{"formula": "ScHfFeRu", "sg": "F-43m, #216", "xc": "r²SCAN", "imaginary part of the interband dielectric function at 0.5 eV": 28, "imaginary part of the interband dielectric function at 0.75 eV": 22, "imaginary part of the interband dielectric function at 1 eV": 25, "imaginary part of the interband dielectric function at 1.25 eV": 28, "imaginary part of the interband dielectric function at 1.5 eV": 27, "imaginary part of the interband dielectric function at 2 eV": 21}
{"formula": "MgPd₄Sb", "sg": "C2/m, #12", "xc": "r²SCAN", "electronic density of states N(EF) with SO coupling [per eV per atom]": 0.44}
{"formula": "La4MnSe7", "sg": "Cm", "xc": "r²SCAN+rVV10", "me* [m_0]": 0.68}
{"formula": "CuAt", "sg": "I4/m, #87", "xc": "r²SCAN+rVV10 shifted to the HSE06 gap", "calculated absorption onset relative to the band gap [eV]": 0.10, "photon energy at which the direct absorption coefficient reaches 10 μm⁻¹ [eV]": 1.92, "α_direct at λ = 589 nm [per μm]": 13, "ideal PCE at 0.5 μm absorber thickness (direct transitions only) [%]": 29.2}